PBEsol predicts that In substituting for Mg in MgCd2Se3 (P21) (1 in 4) has a substitutional energy of 2.2 eV.
optB86b-vdW gives Sb substituting for Ge in SiGe (Imm2) (1 in 16) (remark: doubtful: it includes the strain energy of another functional's geometry) a substitutional energy of 0.9 eV.
PBEsol gives the point defect Bi_Ti in HfO9Sr3Ti2 (Cmmm, #65) (sublattice concentration 1/4) (remark: doubtful) a substitutional energy of 8.1 eV.
PBE gives the point defect As_S in galena (lead sulfide) (sublattice concentration 1/16) a substitutional energy of 1.7 eV.
PBEsol gives the point defect P_As (next to 2 Ga and 2 In) in As3GaIn2 (I-4m2, #119) (sublattice concentration 1/15) a substitutional energy of 0.0 eV.
r2SCAN+rVV10 predicts that the point defect Nb_W (next to 3 S and 3 Te) in S2SeTeW2 (P3m1, #156) (sublattice concentration 1/8) (remark: doubtful: it includes the strain energy of another functional's geometry) has a substitutional energy of -1.1 eV.
MACE-MPA-0 (machine-learned potential) predicts that the point defect Au_Ni (site 5 of 5) in Ni5Pt3Si8 (Pm, #6) (sublattice concentration 1/10) has a substitutional energy of 1.6 eV.
PET-OMat-S (machine-learned potential) predicts that the point defect Ta_Sn in OSSn (P2_13, #198) (sublattice concentration 1/8) has a substitutional energy of -3.6 eV.
PBE gives the point defect Sb_Ge in Al3GePd4 (R3, #146) (sublattice concentration 1/4) (remark: doubtful: it includes the strain energy of another functional's geometry) a substitutional energy of 1.1 eV.
revPBE+D3(BJ) gives the point defect As_Te in Sb2Se2Te (R-3m, #166) (sublattice concentration 1/7) (remark: doubtful: it includes the strain energy of another functional's geometry) a substitutional energy of 0.7 eV.
r2SCAN gives the point defect La_Ba (site 2 of 3) in Ba3Si4 (P4_2/mnm, #136) (sublattice concentration 1/12) a substitutional energy of -0.5 eV.
r2SCAN gives the point defect Ga_Sn in PtSe4Sn (P-3m1, #164) (sublattice concentration 1/4) (remark: doubtful: it includes the strain energy of another functional's geometry) a substitutional energy of 0.0 eV.
PBEsol predicts that the point defect Ti_Ga (site 3 of 6) in AsGa3Sb2 (Pm, #6) (sublattice concentration 1/12) (remark: doubtful) has a substitutional energy of 1.2 eV.
r2SCAN+rVV10 predicts that the point defect Mg_Li in lithium hydroxide (P4/nmm, #129) (sublattice concentration 1/16) (remark: doubtful: it includes the strain energy of another functional's geometry) has a substitutional energy of 1.5 eV.
PBEsol predicts that In substituting for Ge (next to 3 Ge and 1 Si) in Ge2Si3 (C2/m) (1 in 12) has a substitutional energy of 0.9 eV.
PET-MAD-S 1.6 (machine-learned potential) predicts that the point defect Ti_Hf (next to 6 N) in CHf4N3 (Pm-3m, #221) (sublattice concentration 1/16) has a substitutional energy of 0.0 eV.